DFT results

Rh(111) (clean surface), surface Rh atom (bonded to 9 Rh, and to O of the adsorbate; 0.1 Å above the adsorbate-free surface's top heavy atom; one of 2 alike) beside intact adsorbed MoO2Cl2, coverage 1.01 per nm²; r²SCAN on r²SCAN+rVV10 geometries (remark: at best metastable, as a reacted form is lower); Bader charge of Rh (ground state) 0.10 e; Bader charge of Rh (with the core hole, counting its charge) -0.03 e